Computed values

Calculations on a Hf_{Y} center in yttrium aluminum garnet (Y3Al5O12) with DD-RSH-CAM yield a nearest-neighbour Hf–O distance, charge state +1 of 2.18 Å, an off-center displacement of Hf (charge state +1) of 0.01 Å, a nearest-neighbour Hf–O distance, charge state 0 of 2.25 Å, an off-center displacement of Hf (charge state 0) of 0.01 Å, a nearest-neighbour Hf–O distance, charge state -1 of 2.19 Å and an off-center displacement of Hf (charge state -1) of 0.27 Å.